Simulation summary

1. In₃AlAs₄ (P-43m), K-for-Al substitution (K(Al)), ordered phase of the alloy: DD-RSH-CAM nearest-neighbour K–As distance, charge state -2 2.98 angstrom, displacement of K from the lattice site in charge state -2 1.06 angstrom